- PbSnSTe [P4/mmm]: DFT (PBE) lowest optical phonon frequency at Γ (imaginary shown as negative) -128.1 cm⁻¹
- ScYO3 [R32]: DFT (PBE) lowest optical phonon frequency at Γ (imaginary shown as negative) 156.4 cm⁻¹
- Mo1 Se2, isolated sheet, -0.5% uniaxial strain along the shortest lattice vector: GFN1-xTB (tight binding) lowest optical phonon frequency at Γ (imaginary shown as negative) 140.3 cm⁻¹
- Ge1 S3 Sn2 [P-3m1, #164]: PET-OMAD-S (machine-learned potential) lowest optical phonon frequency at Γ (imaginary shown as negative) -45.68 cm⁻¹
- Nb1 O8 Ta1 V2 [Pmmm, #47]: MACE-MPA-0 (machine-learned potential) lowest optical phonon frequency at Γ (imaginary shown as negative) -138.5 cm⁻¹
- HfWN2 [P-6m2]: PET-OMAD-S (machine-learned potential) lowest optical phonon frequency at Γ (imaginary shown as negative) 108.6 cm⁻¹
- CoSbS [P213], -0.8% biaxial strain in the (001) plane: DFT (PBEsol) lowest optical phonon frequency at Γ (imaginary shown as negative) 114.2 cm⁻¹
- beta-SiC, under biaxial strain of -3% in the (001) plane, other dimensions fixed: MACE-MPA-0+D3(BJ) (machine-learned potential) lowest optical phonon frequency at Γ (imaginary shown as negative) 814.7 cm⁻¹
- wurtzite AlN [P63mc], +0.5% biaxial strain in the (10-10) plane: DFT (PBE) lowest optical phonon frequency at Γ (imaginary shown as negative) 235.6 cm⁻¹, average high-frequency dielectric constant 4.558 [experimental value: unstrained AlN (P63mc): electronic permittivity 4.6]
- Cd5 Hg1 S2 Se4 [P3m1, #156]: Stillinger-Weber (force field) lowest optical phonon frequency at Γ (imaginary shown as negative) 32.60 cm⁻¹
- Sr2ZrNbO6 [P4/mmm]: DFT (PBE) lowest optical phonon frequency at Γ (imaginary shown as negative) -133.5 cm⁻¹
- L10 AuCu [P4/mmm, #123], -1% biaxial strain parallel to (001): r2SCAN meta-GGA lowest optical phonon frequency at Γ (imaginary shown as negative) 132.1 cm⁻¹
- tetragonal PbTiO3, pressurized to 10 GPa: DFT (PBEsol) lowest optical phonon frequency at Γ (imaginary shown as negative) 41.54 cm⁻¹, average high-frequency dielectric constant 8.103, n_avg (long-wavelength limit, mean over directions) 2.847 [experimental value: PbTiO3 (P4mm) at ambient pressure: electronic permittivity 7 (300 K), refractive index 2.6977 (at 589 nm)]
- ordered Ge2.5Si0.5N4 [F-43m, #216]: PET-MAD-S 1.6+D3(BJ) (machine-learned potential) lowest optical phonon frequency at Γ (imaginary shown as negative) 155.0 cm⁻¹
- ordered Sc0.5Al0.5N [P4/mmm, #123], +1.6% biaxial strain parallel to (110): r2SCAN meta-GGA lowest optical phonon frequency at Γ (imaginary shown as negative) -86.86 cm⁻¹
- Ag6 Er1 Y1 [R-3m, #166]: SevenNet-l3i5 (machine-learned potential) lowest optical phonon frequency at Γ (imaginary shown as negative) 18.78 cm⁻¹